DFT results

| formula | symmetry | theory | remark | result | measured |
|---|---|---|---|---|---|
| AlVMoO6 | P42nm | r²SCAN+U | - | bulk modulus 251 GPa | - |
| NiCoFeV | Pmmm, no. 47 | DFT-r2SCAN | - | interband imaginary permittivity ε″ at 3 eV 26; interband imaginary permittivity ε″ at 5 eV 7.1 | - |
| PuLi3O4 | I4/mmm, no. 139 | DFT-r2SCAN | - | absolute local spin moment on Pu including SOC 2.51 Bohr magnetons | - |
| SrMnIrSi2 | I-4m2 | DFT-r2SCAN | - | modulus of rigidity (G) 69.8 GPa; Young's modulus 165 GPa; transverse contraction ratio 0.18; calculated density 7.31 g/cm³; bulk modulus −V(∂P/∂V) 85.7 GPa; elastic anisotropy index Aᵁ 0.51 | - |
| Ac3NpP2N8 | P-3m1 | DFT-r2SCAN | - | shortest P–N bond length 1.59 Å; shortest Np–N bond length 2.23 Å; shortest Ac–N bond length 2.36 Å | - |
| Ir3RhSr2Si4 | P-4m2, no. 115 | DFT-HSE06 | - | calculated E_g 0.0 eV | - |
| C16H15NO3 | P-1 | DFT-HSE06 | - | calculated E_g 3.3 eV | - |
| NiGaTeO6 | P-31c | r²SCAN+U | - | occupation n_3d per Ni atom 8.1; barycentre of the filled part of the Ni 3d band referenced to the valence band edge E_v -2.59 eV; occupation n_4s per Ga atom 0.5; barycentre of the filled part of the Ga 4s band referenced to the valence band edge E_v -6.04 eV; occupation n_4p per Ga atom 0.7; barycentre of the filled part of the Ga 4p band referenced to the valence band edge E_v -4.07 eV | - |
| PdCeSb | P63/mmc, no. 194 | DFT-r2SCAN | - | calculated density 8.20 g/cm³ | - |
| Hf3CrS8 | R-3m, no. 166 | r²SCAN+rVV10 | - | mean atomic volume 22 Å³/atom | - |
| RhGd | Pm-3m, no. 221 | DFT-r2SCAN | metallic, and in good metals electrons carry most of the heat | K/μ 3.32; longitudinal sound velocity 3.81 km/s; transverse wave speed c_T 1.76 km/s; mean acoustic wave velocity 1.99 km/s; Debye temperature T_D 216 K; κ_min 0.55 W/(m K) | Debye temperature 198 K (CsCl type, polycrystal, calorimetric, heat pulse calorimetry) |
| YbRbO2 | R-3m, no. 166 | DFT-HSE06 | - | calculated E_g 4.6 eV | - |
| VRuB | P-62m | DFT-r2SCAN | metallic, and in good metals electrons carry most of the heat | K/μ 1.71; longitudinal sound velocity 7.91 km/s; transverse wave speed c_T 4.53 km/s; mean acoustic wave velocity 5.04 km/s; Debye temperature T_D 680 K; κ_min 1.9 W/(m K) | - |
| Ag2IrMg4 | R-3m, no. 166 | DFT-r2SCAN | - | interband imaginary permittivity ε″ at 3 eV 7.4; interband imaginary permittivity ε″ at 5 eV 3.1 | - |
| Bi2Pd4Ca3As2 | P-3m1, no. 164 | DFT-r2SCAN | - | resistivity–mean free path product along the worst axis 303 ×10⁻¹⁶ Ω m² | - |
| ZnCu5Y6 | Cmmm, no. 65 | DFT-r2SCAN | - | color coordinate L* 69; a* (CIELAB colour) 2; CIELAB b* 4; chroma C* 4 | - |
| Ni12Cr3Ti | P4/mmm, no. 123 | DFT-r2SCAN | - | N_3d(E_F) of Ti in states/(eV·Ti atom) 0.20; N_3d(E_F) of Cr in states/(eV·Cr atom) 1.15; N_3d(E_F) of Ni in states/(eV·Ni atom) 0.74 | - |
| La2Ir4GaSi3 | P-4m2 | DFT-r2SCAN | - | resistivity–mean free path product along the worst axis 27.2 ×10⁻¹⁶ Ω m² | - |
| CsTl3Br6 | P21/c | r²SCAN+rVV10 | - | EFG V_zz (Cs) -6.68 ×10²¹ V/m²; Cs-site field-gradient asymmetry parameter 0.88; magnitude of the Cs quadrupole coupling constant 0.554 MHz; Cs NQR frequency ν_NQR (highest line) 0.109 MHz | - |
| C10H20N2O8 | Pc, no. 7 | r²SCAN + SOC | - | spin splitting of the valence band 0.00 meV; spin-orbit-induced spin splitting in the conduction band 0.00 meV | - |
| ZnSc2Sb | Amm2, no. 38 | DFT-r2SCAN | - | interband imaginary permittivity ε″ at 0.5 eV 57; interband imaginary permittivity ε″ at 0.75 eV 27; interband imaginary permittivity ε″ at 1 eV 14; interband imaginary permittivity ε″ at 1.25 eV 11; interband imaginary permittivity ε″ at 1.5 eV 11; interband imaginary permittivity ε″ at 2 eV 12 | - |
| Bi2Ba6ON | Fm-3m, no. 225 | r²SCAN+rVV10 | - | color coordinate L* 63; a* (CIELAB colour) -2; CIELAB b* -2; chroma C* 3 | - |
| La6RuSn2 | P-62m | DFT-r2SCAN | - | occupation n_5s per Sn atom 1.3; E_F-referenced center of mass of the occupied Sn 5s partial DOS -7.14 eV; occupation n_5p per Sn atom 2.9; E_F-referenced center of mass of the occupied Sn 5p partial DOS -1.80 eV | - |
| CaAuZn2Ga | Imm2 | DFT-r2SCAN | - | unscreened Drude plasma energy 6.50 eV; unscreened plasma energy (minimum over polarisation directions) 6.02 eV; lowest plasmon energy ħω_pl 11.79 eV; localized surface plasmon resonance quality factor −ε_1/ε_2 at 633 nm 1.0; total solar absorptance of an opaque surface 27 %; VLT (10 nm film) 28 % | - |
| NiAu2(NH3)2(CN)4 | C2/c, no. 15 | r²SCAN+rVV10 | - | avg. Bader vol. (Ni) 8.7 Å3; avg. Bader vol. (Au) 27.6 Å3; avg. Bader vol. (C) 11.6 Å3; avg. Bader vol. (N) 17.5 Å3; avg. Bader vol. (H) 4.2 Å3 | - |
| CdSrF4 | I41/a, no. 88 | DFT-r2SCAN | - | EFG V_zz (Sr) 1.59 ×10²¹ V/m²; Sr-site field-gradient asymmetry parameter 0.00; magnitude of the Sr quadrupole coupling constant 11.8 MHz; Sr NQR frequency ν_NQR (highest line) 1.96 MHz; EFG V_zz (Cd) -0.69 ×10²¹ V/m²; Cd-site field-gradient asymmetry parameter 0.00 | - |
| HfAgYS4 | Imma, no. 74 | DFT-r2SCAN | - | electron effective mass m_n* (density of states) 0.43 mₑ; effective density of states for electrons at room temperature 7e+18 cm^-3; energy distance from the lowest conduction band to the next 0.24 eV; effective mass of holes 0.56 mₑ; hole DOS effective mass 0.75 mₑ; VB effective density of states at room temperature 1.6e+19 cm^-3 | - |
| Hf4Zr3Ti | Pmm2 | DFT-r2SCAN | - | absorption cross section per particle volume (C_abs/V) for a small sphere immersed in water, 400 to 700 nm 13 μm²/μm³; absorption cross section per particle volume (C_abs/V) for a small sphere immersed in water, 700 to 1350 nm 4.1 μm²/μm³ | - |
| ULiRb2Te4 | P2/m, no. 10 | r²SCAN+rVV10 | - | magnetic moment 0.0 μ_B/atom | - |
| FeZnBiO5 | P21/c, no. 14 | r²SCAN+U | - | occupation n_6s per Bi atom 1.0; barycentre of the filled part of the Bi 6s band referenced to the valence band edge E_v -9.42 eV; occupation n_6p per Bi atom 1.1; barycentre of the filled part of the Bi 6p band referenced to the valence band edge E_v -4.47 eV; occupation n_3d per Zn atom 9.9; barycentre of the filled part of the Zn 3d band referenced to the valence band edge E_v -4.50 eV | - |
| Cr7Zr6 | C2/m, no. 12 | DFT-r2SCAN | - | electronic DOS at the Fermi energy 0.89 per eV per atom | - |
| Ra3PbSe4 | Cmmm | r²SCAN+rVV10 shifted to the HSE06 gap | - | zero-frequency electronic refractive index 2.46; high-frequency relative permittivity 6.04; refractive index n (λ = 589 nm) 2.68; zero-frequency electronic birefringence Δn(0) 0.037; Δn(589 nm) 0.063; reciprocal dispersive power 7.7 | - |